Simulation summary

r²SCAN run on amorphous InGaZnO4 quenched at 270 K/ps, Ga atom (bonded to 4 O; to 5 O without the defect; 3.42 Å from the defect) at an O vacancy holding two H (charge +2; as one H on metal and a hydroxyl; the missing O was bonded to 1 In, 1 Ga and 2 Zn; nearest metals Ga at 1.8 Å, In at 2.1 Å, Zn at 2.4 Å, Zn at 2.5 Å and In at 3.5 Å) (remark: such values missed their lab check; a learned potential made the glass; the sign means little, as η is near 1) finished: C_Q(⁷¹Ga) = -21.2 MHz, electric field gradient asymmetry parameter = 0.97